* Ti₅WRu₄ (space group #123), on the lattice of V5WRu4: MS1 average DOS within approximately ±0.2 eV of the Fermi level 0.435 states/eV per atom
* Fe2Co (space group P-3m1), +2.4% biaxial strain in the (0001) plane: PBEsol magnetic moment per atom 2.3 μB per atom
* CdHg3Te4 (space group R3m): LDA calculated energy gap 0.0 eV
* CoRuNi₄Zn₂C₂ (space group #139): rMS-RPBEl average DOS within approximately ±0.2 eV of the Fermi level 0.522 states/eV per atom
* Nb₂WRe₅ (space group #44): PBEsol average DOS within approximately ±0.2 eV of the Fermi level 0.833 states/eV per atom
* MnRePt₆Ni (space group #42): PBEsol+DMFT largest local d moment surviving at long times in the paramagnet 2.656 Bohr magnetons, maximum instantaneous local moment of a d shell 3.112 Bohr magnetons
* RuTaO4 (space group P2/c): PBEsol (remark: without LO-TO splitting) highest phonon wavenumber at q = 0 (without LO–TO splitting) 758 cm-1
* Zr₂Ni₁₂Si₇ (space group #147), -3.6% biaxial strain in the (11-20) plane: PET-OMAD-S (machine-learned potential) strain-induced change in total energy 27.36 meV/atom, mean in-plane stress σ_∥ (positive = tensile) -10.90 GPa
* Li₂ZnBr₂I₂ (space group #1): PET-MAD-S 1.6 (machine-learned potential) volume 31 Å³ per atom
* Sn₃Pb₅O₈ (space group #107): HSE06 electron band mass 0.33 m0
* Cd₄SnSe₅ (space group #139), -0.75% uniaxial strain along [110]: r²SCAN average DOS within approximately ±0.2 eV of the Fermi level 0.123 states/eV per atom, strain-induced change in total energy 0.409 meV/atom, uniaxial stress (tension positive) -0.667 GPa
* NaReF₆ (space group #225): SevenNet-0 (machine-learned potential) formation enthalpy -2.4 eV per atom
* FeAlGe (space group #129): SevenNet-0 (machine-learned potential) Voigt–Reuss–Hill shear modulus 27.63 GPa, E_Hill 76.85 GPa, single-crystal elastic constant C11 161.5 GPa, single-crystal elastic constant C12 80.91 GPa, single-crystal elastic constant C13 98.84 GPa, single-crystal elastic constant C33 180.4 GPa
* Fe₆NO (space group #148): r²SCAN magnetic moment per atom 2.2 μB per atom
* Pb4As2O (space group I4mm): MACE-MPA-0 (machine-learned potential) (remark: without LO-TO splitting) highest phonon wavenumber at q = 0 (without LO–TO splitting) 245 cm-1
* HfZrTiTe₆ (space group #8): rev-vdW-DF2 volume 29 Å³ per atom
* Zn₄S₃Se (space group #115): PBEsol lattice parameter a 3.841 Å, unit-cell edge length c 10.86 Å, mass per unit volume 4.528 g cm⁻³, average nearest-neighbor distance 2.341 Å
* Mg₂HgZnSe₃S (space group #8), at 1.5 GPa: HSE06 longest Se–neighbour distance in the first coordination sphere 2.663 Å, ΔV/V -2.556 %
* MgHgPb₂As₄ (space group #82), -0.5% biaxial strain in the (001) plane: TM strain-induced change in total energy 0.234 meV/atom, mean in-plane stress σ_∥ (positive = tensile) -0.251 GPa
* Ca₂ScAg₄Ge₃ (space group #115): r²SCAN bulk elastic modulus 71 GPa
* Ru₂Rh₃Ag₃ (space group #25): SevenNet-l3i5 (machine-learned potential) volume 15 Å³ per atom
* RbPbRhF₆ (space group #216), on the lattice of RbBaRhF6: LDA calculated energy gap 1.7 eV
* CSe₂ (space group #205), at 2 GPa: HSE06 calculated smallest valence-to-conduction band gap at the same k-point 2.936 eV, hole effective mass (harmonic mean over directions) 0.812 m0
* Fe₅Ir (space group #38): TM (remark: doubtful) average DOS within approximately ±0.2 eV of the Fermi level 0.957 states/eV per atom, spin polarization near the Fermi level -11.86 %, maximum atom-resolved spin moment 1.798 Bohr magnetons